Computed values

a-GaZnO (Ga:Zn = 1:1), O atom (bonded to 1 Ga and 2 Zn; 3.04 Å from the defect) at an O vacancy holding one H (charge -1; as H on metal; the missing O was bonded to 2 Ga and 1 Zn; nearest metals Zn at 1.7 Å, Ga at 1.7 Å, Ga at 2.1 Å, Zn at 3.4 Å and Ga at 3.5 Å)
functional: HSE06 on r2SCAN geometries
remark: such values missed their lab check; a learned potential made the glass; metals trap two of the electrons
¹⁷O NMR quadrupolar coupling parameter C_Q: 4.00 MHz

a-InZnO (In:Zn = 1:2), O atom (bonded to 1 In and 3 Zn; 3.93 Å from the defect) at interstitial H (charge -1; as a hydroxyl; nearest metals Zn at 2.3 Å, In at 2.4 Å, Zn at 2.5 Å, Zn at 2.6 Å and In at 3.1 Å)
functional: r2SCAN
remark: such values missed their lab check; a learned potential made the glass; it may ionize in a larger cell; metals trap two of the electrons, and in HSE06 such forms are almost never as stable as charge +1; includes a lasting rearrangement of the glass
¹⁷O NMR quadrupolar coupling parameter C_Q: -2.79 MHz
asymmetry η_Q of the quadrupole coupling tensor: 0.73

low-density a-InGaZnO4 (ρ = 5.24 g/cm³), O atom (bonded to 1 Ga and 3 Zn; 2.73 Å from the defect) at interstitial H (charge +1; as a hydroxyl; nearest metals Zn at 2.4 Å, Zn at 2.4 Å, Zn at 2.7 Å, In at 2.8 Å and Ga at 2.9 Å)
functional: HSE06 on r2SCAN geometries
remark: such values missed their lab check; a learned potential made the glass; includes a lasting rearrangement of the glass
¹⁷O NMR quadrupolar coupling parameter C_Q: -2.53 MHz

a-InZnO (In:Zn = 1:3), O atom (bonded to 1 In and 3 Zn; 2.79 Å from the defect) at interstitial H (charge +1; as a hydroxyl; nearest metals Zn at 2.3 Å, Zn at 2.5 Å, In at 2.6 Å, In at 2.9 Å and Zn at 2.9 Å)
functional: LAK on r2SCAN geometries
remark: such values missed their lab check; a learned potential made the glass; includes a lasting rearrangement of the glass
¹⁷O NMR quadrupolar coupling parameter C_Q: 2.22 MHz